Calculations on the (110) surface of Hf3Se [I-4] (15.3 Å film) with AM05 (remark: doubtful: it includes the strain energy of another functional's geometry) yield a surface formation energy of 1.73 J m⁻².
Calculations on Sn2V [P6222] with HSE06 yield a net magnetization of 0.34 Bohr magnetons per atom.
Calculations on NiPt2Ta [Pmmn] with HSEsol+SOC yield a D(E) averaged from about 0.2 eV below to about 0.2 eV above EF of 0.346 states/eV per atom.
Calculations on In4As3Sb [Pmm2] with vdW-DF3-opt1 yield a calculated E_LUMO − E_HOMO of 0.000 eV.
With r2SCAN+D3(BJ)-ATM, we obtain for a neutral Y interstitial in Y2ZrO5 [C2/c] (32-atom cell, from the pure elements) a formation energy of 3.57 eV.
With HSE06, we obtain for a film with its surfaces parallel to the (100) planes of ordered Ba0.5Sr0.5Au2 (about 7 Å thick ({11-20} on the underlying hexagonal axes), with Ni for the outermost Au) a D(E) averaged from about 0.2 eV below to about 0.2 eV above EF of 0.378 states/eV per atom, a degree of spin polarisation around EF of -21.68 % and a maximum local spin moment of 0.979 Bohr magnetons.
With PET-OMat-S (machine-learned potential), we obtain for substitutional Bi on the Sn site (BiSn) in SnNi3 [I4/mmm] (1 in 8) an energy of substitution of 1.40 eV.
Calculations on Ni3Mg2As [P63/mmc] with PBEsol+DMFT yield a largest long-lived d-shell local moment in the paramagnetic state of 0.074 Bohr magnetons and a largest instantaneous d-shell magnetic moment of 0.954 Bohr magnetons.